Calculated properties

rev-vdW-DF2 gives Na2TeO3 (space group #14) a theoretical maximum gap around the Fermi energy of 3.380 eV and a theoretical energy gap between occupied and unoccupied states of 3.380 eV. DFT-LDA predicts that the P_B defect (site 1 of 3) in YB4 (space group #127) (1-in-32 replacement) has a density of states N(E) averaged over approximately EF ± 0.4 eV of 0.132 states/eV per atom. HISS predicts that S substituting for Cl in a sheet of WO2Cl2 (25% S) (remark: doubtful) has a CBM depth below vacuum of 6.65 eV. r2SCAN+D3(BJ)-ATM predicts that the Br_F defect (site 1 of 2) in Fr2KCdF6 (space group #87) (1-in-18 replacement) (remark: doubtful: it includes the strain energy of another functional's geometry) has a substitution energy E_sub of 2.28 eV.